Calculated properties

* surface reaction AlFI2_ads → AlFI_ads + I_ads on RhAl(110), Al/Rh termination: r²SCAN+rVV10//rev-vdW-DF2 (remark: this method puts whole depositions too far uphill; a bond is so stretched that an adsorbate may be little more than its pieces; a pose with a barely broken bond is lower) reaction energy with each species adsorbed separately -0.02 eV
* gas-phase reaction RuF3 → RuF2 + F: PBE0-D3(BJ) interatomic distance from ruthenium to the fluorine atom of the leaving ligand in the reactant 1.857 Å, total Wiberg-Mayer bond order to the dissociating ligand 0.76, relaxed force constant of the bond that breaks 408 N/m, q_Bader(LG), reactant (LG = leaving group) -0.56 e, electronic dissociation energy to unrelaxed fragments 323 kJ/mol
* Ag [Fm-3m, cubic], Sb replacing Ag at the coherent twin interface with (111) twin plane: r²SCAN (VASP) Q_Bader(Sb), site nearest the fault plane 0.0 e, minimum Sb–Ag separation for the site nearest the fault plane 2.951 Å, off-site shift Δr(Sb) at the site closest to the fault 0.00 Å, Bader charge on Sb in the bulk-like region far from the fault 0.0 e, minimum Sb–Ag distance far from the fault plane 2.950 Å, off-site shift Δr(Sb) at a site remote from the fault 0.00 Å
* the gas-phase dissociative ionization e⁻ + HC3N → NCCC⁺ + H + 2 e⁻, parent molecule: cyanoacetylene: ωB97M-V//ωB97X-D3(BJ) thermochemical threshold at 0 K 17.48 eV
* clean Cu(111) surface, reaction Si(nBu)(OH)3 → Si(nBu)(OH)2* + OH* (Si(nBu)(OH)3 = butyltrihydroxysilane), simulation cell cross-section 0.88 nm²: r²SCAN+rVV10 (remark: not checked against measurements) ΔE, separated reactants → adsorbed products, annealed surface -0.32 eV
* NiAl [Pm-3m], Cl trapped at a vacancy of Ni, Cl next to 8 Al and 6 Ni: r²SCAN (remark: not checked against measurements; the small cell strains the interstitial, raising its energy) Eb of interstitial Cl to the vacancy (no ZPE, Eb > 0 for attraction) 3.10 eV, vacancy trapping energy of interstitial chlorine with zero-point correction (positive when trapping is favorable) 3.15 eV
* L21 AlPd2Zr: PBEsol (remark: not checked against measurements; the phonons aren't converged; the lattice has imaginary phonons at 295 K in one or more functionals) resistivity–mean free path product, constant-λ approximation 10.9 ×10⁻¹⁶ Ω m²
* the gas-phase dissociative ionization e⁻ + SiH2Me2 → SiH2Me⁺ + CH3 + 2 e⁻: B2GP-PLYP-D3(BJ)//ωB97X-D3(BJ) (remark: not checked against measurements) thermochemical threshold at 0 K 11.02 eV
* MgO [Fm-3m, cubic], Mg PKA, 6 O nearest neighbours, 184-atom supercell at 0 K, initial velocity ~3° from [111] and 52° from the vector to one of those neighbours, aimed to miss the O atom 3.6 Å ahead by 0.2 Å: r²SCAN molecular dynamics (remark: this method missed its lab check in oxides; from the kinematics of one head-on collision with a free atom) E_min of H ions to transfer Ed (any surviving defect) 422 eV, E_min of He ions to transfer Ed (any surviving defect) 133 eV, E_min of B ions to transfer Ed (any surviving defect) 75.7 eV, E_min of F ions to transfer Ed (any surviving defect) 65.5 eV, E_min of Ar ions to transfer Ed (any surviving defect) 68.6 eV, E_min of As ions to transfer Ed (any surviving defect) 87.2 eV
* bare Rh(111), C atom (bonded to 3 H and C) of intact adsorbed acetic acid, coverage 1.01 per nm²: PBEsol ΔSCF on r²SCAN+rVV10 geometries (remark: the hole is probably overscreened in this small cell; a charge-transfer final state, so the main line may lie higher) C 1s core-level binding energy (CLBE, Fermi-level reference, aligned to one measured peak) 285.71 eV
* gaseous TiH2⁻, quartet, anion of: titanium dihydride: ωB97X-D3(BJ) (remark: a ground state's spin is unsure) ZPE 0.186 eV
* cubic rocksalt (B1) Al0.67Sc0.33N with 16.7% gallium substitution on the cation sublattice, fully relaxed, single Al24Sc16Ga8N48 SQS: r²SCAN a 4.246 Å
* OH-covered (0001) face of α-Al2O3 bearing 15.3 bridging OH groups per square nanometre, ordered monolayer of the aminosilane C16H21NSi (O-H* + R-SiMe2(NMe2) → O-SiMe2R* + HNMe2, R = biphenyl-4-yl): BEEF-vdW on rev-vdW-DF2 geometries (remark: this kind of calculation missed its lab check; at one density or more, includes a rearrangement of the surface) energetically most favorable coverage on a per-molecule basis (out of 2.04, 2.56 and 3.41) 2.04 molecules/nm²
* ZrO2 (polar orthorhombic Pca2₁) doped with Ba on 3.12% of the cation sublattice and charge-balanced by vacancies on 1.56% of O sites, in-plane cell vectors of the polar phase's (111) plane scaled by -3% biaxial strain, own orientation of lowest energy, one special quasi-random Zr31BaO63 cell: r²SCAN+rVV10 (remark: not checked against measurements) shortest lattice parameter of the pseudocubic cell 5.009 Å, bpc (apc ≤ bpc ≤ cpc) 5.052 Å, largest pseudocubic lattice parameter 5.223 Å
* an O vacancy in amorphous In-Ga-Zn oxide (In:Ga:Zn = 4:2:3), 168-atom sample no. 5: HSE06 (relaxed in HSE06) + transition-state theory with r²SCAN prefactors (remark: a learned potential made the glass; not checked against measurements) log10 of the defect diffusion coefficient in cm²/s for charge state +2 at 100 °C -21.9, log10 of the defect diffusion coefficient in cm²/s for charge state +2 at 200 °C -17.5, log10 of the defect diffusion coefficient in cm²/s for charge state +2 at 300 °C -14.6, log10 of the defect diffusion coefficient in cm²/s for charge state +2 at 400 °C -12.6
* Ti-substituted HfO2 with the tetragonal P42/nmc structure and an Ti cation fraction of 6.25%, in-plane cell vectors of the polar phase's (001) plane scaled by -3% biaxial strain, own orientation of lowest energy, one special quasi-random Hf30Ti2O64 cell: LDA (remark: the same calculation in r2SCAN+rVV10 missed its lab check; the tetragonal cell is distorted, and is tetragonal only on average) relative energy with respect to the ferroelectric Pca2_1 film 25.9 meV per formula unit